DFT results

single adatom of Co on Mo(110) with one quarter of its top-layer sites taken by Ge
functional: transition-state theory on PBEsol with r2SCAN+rVV10's prefactor
remark: not checked against measurements; the added element's arrangement is assumed; the prefactor is assumed, and may be tenfold off
rate per path of exchange with a surface atom (25 °C): 3.9e+06 s⁻¹
rate per path of exchange with a surface atom (100 °C): 5.9e+07 s⁻¹
rate per path of exchange with a surface atom (250 °C): 1.3e+09 s⁻¹
rate per path of exchange with a surface atom (400 °C): 7.1e+09 s⁻¹

a single Al adatom on Mg(0001)
functional: transition-state theory on PBEsol with r2SCAN+rVV10's prefactor
remark: the same calculation in r2SCAN+rVV10 missed its lab check on barriers; the prefactor is assumed, and may be tenfold off
rate per path of exchange with a surface atom (25 °C): 11000 s⁻¹
rate per path of exchange with a surface atom (100 °C): 530000 s⁻¹
rate per path of exchange with a surface atom (250 °C): 4.3e+07 s⁻¹
rate per path of exchange with a surface atom (400 °C): 4.9e+08 s⁻¹

individual Ti atom on the (111) surface of Au
functional: transition-state theory on PBEsol with r2SCAN+rVV10's prefactor
remark: the same calculation in r2SCAN+rVV10 missed its lab check on barriers; the adatom is metastable, as it's lower once it enters or rearranges the surface; the prefactor is assumed, and may be tenfold off
rate per path of exchange with a surface atom (25 °C): 71000 s⁻¹
rate per path of exchange with a surface atom (100 °C): 2.4e+06 s⁻¹
rate per path of exchange with a surface atom (250 °C): 1.3e+08 s⁻¹
rate per path of exchange with a surface atom (400 °C): 1.2e+09 s⁻¹

single adatom of Ru on Ta(110) with one quarter of its top-layer sites taken by Sb
functional: transition-state theory on r2SCAN+rVV10
remark: not checked against measurements; the adatom is metastable, as it's lower once it enters or rearranges the surface; probably depends on the cell's size; the added element's arrangement is assumed; the prefactor is assumed, and may be tenfold off
rate per path of exchange with a surface atom (25 °C): 7.2 s⁻¹
rate per path of exchange with a surface atom (100 °C): 1500 s⁻¹
rate per path of exchange with a surface atom (250 °C): 700000 s⁻¹
rate per path of exchange with a surface atom (400 °C): 2.1e+07 s⁻¹

individual Al atom on the (100) surface of Fe
functional: transition-state theory on RPBE
remark: the same calculation in r2SCAN+rVV10 missed its lab check on barriers; the prefactor is assumed, and may be tenfold off
rate per path of exchange with a surface atom (25 °C): 1200 s⁻¹
rate per path of exchange with a surface atom (100 °C): 110000 s⁻¹
rate per path of exchange with a surface atom (250 °C): 1.7e+07 s⁻¹
rate per path of exchange with a surface atom (400 °C): 2.9e+08 s⁻¹

individual Sn atom on the (100) surface of W
functional: transition-state theory on RPBE with r2SCAN+rVV10's prefactor
remark: the same calculation in r2SCAN+rVV10 missed its lab check on barriers; the prefactor is assumed, and may be tenfold off
rate per path of exchange with a surface atom (25 °C): 9.4e-15 s⁻¹
rate per path of exchange with a surface atom (100 °C): 2.2e-09 s⁻¹
rate per path of exchange with a surface atom (250 °C): 0.0028 s⁻¹
rate per path of exchange with a surface atom (400 °C): 6.8 s⁻¹

individual Ni atom on the (0001) surface of Zn
functional: transition-state theory on r2SCAN+rVV10
remark: this method missed its lab check on barriers; the adatom is partly embedded, or the surface buckles under it; the prefactor is assumed, and may be tenfold off
rate per path of exchange with a surface atom (25 °C): 1100 s⁻¹
rate per path of exchange with a surface atom (100 °C): 130000 s⁻¹
rate per path of exchange with a surface atom (250 °C): 3.1e+07 s⁻¹
rate per path of exchange with a surface atom (400 °C): 6.8e+08 s⁻¹

single adatom of W on Cu(111) with one quarter of its top-layer sites taken by Sb
functional: transition-state theory on r2SCAN+rVV10
remark: not checked against measurements; the adatom is metastable, as it's lower once it enters or rearranges the surface; functionals disagree on its spin; the added element's arrangement is assumed; the prefactor is assumed, and may be tenfold off
rate per path of exchange with a surface atom (25 °C): 1.8 s⁻¹
rate per path of exchange with a surface atom (100 °C): 550 s⁻¹
rate per path of exchange with a surface atom (250 °C): 370000 s⁻¹
rate per path of exchange with a surface atom (400 °C): 1.4e+07 s⁻¹